gaseous GaF3(SMe2), name: (dimethyl sulfide)trifluorogallium
functional: binary-encounter-Bethe (BEB) theory on G0W0 levels//ωB97X-D3(BJ)
remark: not checked against measurements
total electron-impact ionization cross section Q_ion(100 eV): 15.1 Å²
total electron-impact ionization cross section Q_ion(200 eV): 13.1 Å²
total electron-impact ionization cross section Q_ion(500 eV): 8.36 Å²
total electron-impact ionization cross section Q_ion(1000 eV): 5.29 Å²